First-principles data

| formula | symmetry | case | theory | remark | result |
|---|---|---|---|---|---|
| Mg₃O₆W | No. 146 | - | HSE06 | - | computed minimum direct band gap 4.502 eV |
| Rh7Cd | Fm-3m | - | HSE06 | - | lowest zone-center optical phonon frequency (negative if imaginary) 92.77 1/cm |
| Pd₇Pt | No. 65 | - | PBEsol | - | cell volume per atom 14.6 Å3/atom |
| PtSe₆Ti₂ | No. 12 | at 4.5 GPa | HSE06+D3(BJ) | - | cell volume per atom 19.2 Å3/atom |
| ZrW2AlC2 | P63/mmc | - | r2SCAN | - | ΔEf -0.40 eV per atom |
| WCoNi6 | Fmmm | - | PBEsol | - | near-Fermi-level density of states (DOS, window half-width ≈ 0.2 eV) 1.185 states/eV per atom; spin polarization P close to the Fermi level -25.68 %; largest local magnetic moment (spin contribution) 0.821 μB |
| C₆Si₃Ta₂Ti | No. 156 | +2% biaxial strain in the (11-20) plane | HSE06 | doubtful: the average over energy may be far from the value at the Fermi level itself, and can even change the other way | near-Fermi-level density of states (DOS, window half-width ≈ 0.4 eV) 0.247 states/eV per atom |
| Cd₂Cl₆Sr | No. 12 | - | SevenNet-l3i5+D3(BJ) (machine-learned potential) | - | bulk modulus B 23 GPa |